First-principles data

alpha-cristobalite SiO2 (101) surface, single silanol coverage 4.9 /nm², reaction O-SiMe3* + N2O → O-SiMe2(OMe)* + N2 (oxidant's insertion; following O-H* + SiMe3(NMe2) → O-SiMe3* + HNMe2; the grafted Si is bonded to one O of the surface), A = 1.63 nm² per surface cell by r2SCAN+rVV10 (remark: not checked against measurements) -> adsorption energy before reaction (negative if bound) -0.31 eV, reaction energy (from the separated reactants to the separated products) -3.04 eV, reaction energy (from the separated reactants to the separated products, at the best site found) -3.09 eV, reaction energy (from the separated reactants to the adsorbed products, before desorption) -3.19 eV, desorption energy of the gaseous product 0.15 eV
clean Si(001)-(2×1) surface, reaction SiHCl3(g) → SiCl3* + H* (dissociative adsorption) at the two atoms of one dimer (bare Si and bare Si), A = 2.36 nm² per surface cell by r2SCAN+rVV10 (remark: not checked against measurements) -> adsorption energy before reaction (negative if bound) -0.41 eV, reaction energy (from the separated reactants to the product) -2.48 eV